{"compound": "VCr7", "space_group": "I4/mmm", "method": "HSE06 hybrid DFT", "calculated E_gap [eV]": 0.00}
{"compound": "Zr2InC", "space_group": "R-3m", "method": "MACE-MPA-0 (machine-learned potential)", "second-order elastic constant C44 [GPa]": 46.40, "νH": 0.272, "longitudinal sound velocity vl (polycrystalline) [km/s]": 5.239, "polycrystalline transverse sound velocity [km/s]": 2.934, "elastic Debye temperature θD [K]": 368.1}
{"compound": "Ca2WSeO8", "space_group": "I-4", "method": "HSE06 hybrid DFT", "calculated E_gap [eV]": 5.93}
{"compound": "ZrP2O6F2", "space_group": "P-3m1", "method": "HSE06+D3(BJ)", "bulk modulus [GPa]": 39}